{"compound": "GaN", "system": "Sc_Ga–V_N complex, charge +2, spin 1/2, about Cs symmetry, nucleus: N with 4 Ga at 1.90 to 1.98 Å, 3.73 Å from the atom with the most spin, mean of 4 alike", "method": "r2SCAN on HSE06 geometries", "remark": "in a test radical the isotropic part was over 25% off the all-electron value", "isotropic ¹⁴N hyperfine coupling a [MHz]": 7.02, "axial ¹⁴N hyperfine coupling b (A∥ = a + 2b) [MHz]": 1.91}
{"compound": "c-BN", "system": "Si_B–V_B complex, charge +1, spin 3/2, about Cs symmetry, nucleus: N with 3 B at 1.53 Å, with the most spin", "method": "hybrid DFT (HSE06)", "isotropic ¹⁴N hyperfine coupling a [MHz]": 16.4, "axial ¹⁴N hyperfine coupling b (A∥ = a + 2b) [MHz]": 12.3, "quadrupole coupling eQVzz/h of ¹⁴N [MHz]": 2.92, "field-gradient asymmetry η": 0.03, "net spin on the atom (in its Voronoi cell) [electrons]": 0.701, "net s spin on the atom (in its PAW sphere) [electrons]": 0.027}
{"compound": "wurtzite AlN", "space_group": "P63mc", "system": "Ge on Al's site next to interstitial N, charge -1, spin 1/2, about Cs symmetry, nucleus: N with 1 N at 1.47 Å, 1 Ge at 1.79 Å and 3 Al at 2.02 to 2.18 Å, part of the defect, 1.79 Å from the atom with the most spin", "method": "DD-PBE0 on HSE06 geometries", "remark": "this charge is never the stable one", "isotropic ¹⁴N hyperfine coupling a [MHz]": -4.42, "axial ¹⁴N hyperfine coupling b (A∥ = a + 2b) [MHz]": 0.29, "quadrupole coupling eQVzz/h of ¹⁴N [MHz]": 5.36, "net spin on the atom (in its Voronoi cell) [electrons]": -0.008}